DFT results

LAK on r2SCAN geometries predicts that a Zn atom (bonded to 4 O; 3.93 Å from the defect) at an O vacancy holding one H (charge +1; as H on metal; the missing O was bonded to 3 Ga; nearest metals Ga at 1.8 Å, Ga at 2.0 Å, Ga at 2.3 Å, Zn at 3.2 Å and Ga at 3.3 Å) in amorphous Ga-Zn oxide (Ga:Zn = 2:1) (remark: such values missed their lab check; a learned potential made the glass) has a ⁶⁷Zn C_Q of 39.3 MHz.